DFT results

Within PET-MAD-S 1.6 (machine-learned potential), LaTh3Zn2 (Fmm2) is found to have a formation energy per atom of -0.22 eV/atom. Within DFT-PBE, a (110) film of WSi2 (about 9 Å thick) is found to have a DOS within ~0.2 eV of E$_{F}$ of 0.485 states/eV per atom. Within DFT (LDA), the Al$_{3}$Co(110) surface (P4/mmm) (d$_{slab}$ = 9.7 Å) (remark: doubtful: it includes the strain energy of another functional's geometry) is found to have a γ$_{surf}$ of 1.84 J m⁻². Neutral interstitial Li in ZrHfSi$_{2}$O$_{8}$ (I$\bar{4}$m2) (periodic cell with 36 atoms) was studied in DFT-PBEsol, where its largest displacement of a host atom equals 0.121 Å. MoVGe$_{4}$ (P2$_{1}$/m) was studied in PET-MAD-S 1.6 (machine-learned potential) (remark: without LO-TO splitting), where its top zone-centre optical mode equals 342 cm⁻¹. NiCoFe$_{2}$B$_{4}$ (Pm) was studied in DFT-PBE (remark: doubtful: it includes the strain energy of another functional's geometry), where its formation energy per atom equals -0.33 eV/atom. Within DFT-r2SCAN, a neutral Ru vacancy defect (next to 1 Ge, 6 Ru and 6 Si) in ordered RuGe$_{0.25}$Si$_{0.75}$ (R3) (32-atom supercell, elemental reference states) is found to have an E$_{form}$ of 1.64 eV. Within HSE06@PBE, the anatase-type ZrO$_{2}$(001) surface (d$_{slab}$ = 8.1 Å) is found to have a calculated E$_{g}$ of 5.21 eV. When bulk ZrO2 (phase not stated) is measured, the band gap is 5.7 eV (approximate).